First-principles data

With r2SCAN ΔSCF on r2SCAN+rVV10 geometries, we obtain for a C atom (in C4F5; bonded to 2 C and F) of reacted hexafluorobutadiene (split into C4F5 (on Hf and O) and F (on Hf)) on fluorinated m-HfO₂(001) with 7.6 bridging F/nm² (surface coverage 0.95 nm⁻²) (remark: not checked against measurements; one of several forms of this termination; the surface is metastable, as it has a lower form; other products may be lower) a C 1s BE shift referenced to C bonded to 2 C and F in gas-phase C₄F₆ of -0.87 eV, an initial-state part of the C 1s shift (relative to C bonded to 2 C and F in gaseous C4F6) of 0.40 eV and a final-state (screening) part of the C 1s shift (relative to C bonded to 2 C and F in gaseous C4F6) of -1.27 eV.